Within DD-RSH-CAM+SOC, zinc-blende cadmium telluride (No. 216) (ε_[110] = -0.8%, uniaxial) is found to have a calculated band gap of 1.49 eV. Experimentally, unstrained CdTe (zinc blende, F-43m) has a band gap of 1.5 eV.

Sr4AsBiO (I4mm) was studied in r2SCAN, where its mean electron effective mass equals 0.26 electron masses.

Al6Si5 (No. 167) (biaxially strained by -2.4% in the (0001) plane) was studied in HSE06, where its calculated smallest direct gap equals 1.270 eV, its energy relative to the unstrained cell equals 12.17 meV/atom and its mean in-plane stress, positive in tension equals -4.334 GPa.

spinel cadmium indate (ε_[001] = +1%, uniaxial) was studied in r2SCAN (remark: without LO-TO splitting), where its highest zone-center phonon frequency equals 600 cm⁻¹.

Within r2SCAN, Cu2InGaSe2Te2 (C2) is found to have a volume of 25.9 Å³ per atom.

SnZnCuAgTe4 (No. 82) was studied in r2SCAN, where its formation energy equals -0.26 eV per atom.

Within SevenNet-0 (machine-learned potential), B20 RuGe (ε_[110] = -0.5%, uniaxial) is found to have a volume of 14.7 Å³ per atom.

Within PBEsol, Cu3Cd (Pm-3m) (on the lattice of Au3Cd) (remark: doubtful) is found to have a mean Fermi velocity of 10.25 10⁵ m/s.

TaHfTiGe6 (No. 3) (pressurized to 3 GPa) was studied in r2SCAN+rVV10, where its density of states within about 0.2 eV of the Fermi level equals 0.277 states/eV per atom.

Cu3Ir (No. 221) was studied in LDA (remark: doubtful), where its density of states within about 0.2 eV of the Fermi level equals 0.696 states/eV per atom.

Within PET-OMAD-S (machine-learned potential), VBiO5 (C2/c) is found to have a shear modulus (Hill average) of 21.98 GPa, a Young's modulus (Hill average) of 55.40 GPa, a Poisson's ratio (Hill average) of 0.260, a longitudinal speed of sound in a polycrystal of 3.640 km/s, a transverse speed of sound in a polycrystal of 2.073 km/s and an elastic Debye temperature of 273.6 K.

Within HSE06, ordered CdSe0.5Te0.5 (No. 160) is found to have a volume of 32.1 Å³ per atom.

CuNiSrSi (No. 187) was studied in PBEsol, where its elastic constant C33 equals 114.5 GPa, its elastic constant C44 equals 17.66 GPa, its Poisson's ratio (Hill average) equals 0.298, its longitudinal speed of sound in a polycrystal equals 4.869 km/s, its transverse speed of sound in a polycrystal equals 2.610 km/s and its elastic Debye temperature equals 328.1 K.

AgInSn2 (P4/mmm) (+4.5% shear strain between [100] and [001]) was studied in AM05, where its lowest optical phonon at the zone centre (negative if imaginary) equals 24.73 cm⁻¹.

Within PET-MAD-S 1.6 (machine-learned potential), spinel zinc gallate (No. 227) (pressurized to 1.5 GPa) is found to have a volume of 10.2 Å³ per atom.

Within optPBE-vdW, Pt2Ni2Ti (No. 12) is found to have a formation energy of -0.53 eV per atom.

ordered Sc0.5In0.25Al0.25N (No. 6) (biaxially strained by +1.5% in the (010) plane, cell otherwise fixed) was studied in HSE06, where its calculated smallest direct gap equals 2.950 eV.

Within PET-OMAD-S (machine-learned potential), Zn7Se4S2Te (No. 8) is found to have a formation energy of -0.66 eV per atom.

ordered In0.5Al0.5P (No. 25) was studied in PBEsol, where its bulk modulus equals 76 GPa.

Al3LiAs2Se2 (No. 115) was studied in r2SCAN, where its mean electron effective mass equals 0.36 electron masses.

GaZr2Sb3 (No. 115) (+2.4% shear, axes [100] and [001]) was studied in HSE06, where its density of states within about 0.2 eV of the Fermi level equals 0.285 states/eV per atom, its energy relative to the unstrained cell equals 2.828 meV/atom and its shear stress equals 1.676 GPa.

Within HSE06, SnPb3C2Ge2 (Pmm2) (+1.6% biaxial strain in the (001) plane, other dimensions held) is found to have a calculated band gap of 0.00 eV.

SnCSi3 (Cm) was studied in PET-OMAD-S (machine-learned potential), where its volume equals 17.7 Å³ per atom.

Rb5AuI4 (I4/mmm) (on the lattice of Cs5AuI4) was studied in r2SCAN, where its mean distance to the nearest neighbour equals 3.798 Å and its mean distance from the Rb site to its 6 nearest neighbours equals 3.854 Å.

Within r2SCAN, Hg4Zn4Se5S3 (P1) is found to have a hole mass (harmonic mean over directions) of 0.207 m_e, a highest zone-centre vibration of the computed cell of 307.1 cm⁻¹ and an energy of mixing from HgZnS2 and HgZnSe2 in the Pna21 structure of 1.752 meV/atom.

InGaAlP3 (P3m1) (+1.5% biaxial strain in the (0001) plane, other dimensions held) was studied in GFN1-xTB (tight binding), where its energy relative to the unstrained cell equals 5.002 meV/atom and its mean in-plane stress, positive in tension equals 2.257 GPa.

Mg3RbKGeP4 (No. 3) (ε_[001] = -1.2%, uniaxial) was studied in PBEsol (remark: without LO-TO splitting), where its highest zone-center phonon frequency equals 374 cm⁻¹.

lithium hydrogen selenide (LiHSe) (No. 2) (cell parameters taken from InHSe) was studied in r2SCAN+D3(BJ), where its lowest optical phonon at the zone centre (negative if imaginary) equals -67.11 cm⁻¹.

ordered HgS0.25Se0.5Te0.25 (No. 121) was studied in PET-OMat-S (machine-learned potential), where its bulk modulus equals 40 GPa.

Within PBEsol, NbHfCN (No. 187) is found to have a resistivity at 300 K of 28.0 μΩ cm.

HfTl2Br2I4 (No. 12) was studied in HSE06 (remark: without LO-TO splitting), where its highest zone-center phonon frequency equals 199 cm⁻¹.

Within PET-MAD-S 1.6 (machine-learned potential), LiTl4Br3I2 (C2/m) is found to have a formation energy of -1.11 eV per atom.